Calculated properties

We ran PET-OMat-S (machine-learned potential) on IrPd2NiGe2 (space group P4/nmm, #129) and found that its bulk modulus B is 159 GPa.

We ran SevenNet-l3i5 (machine-learned potential) on TiMo5Co4Si6 (space group Amm2) and found that its bulk modulus B is 205 GPa.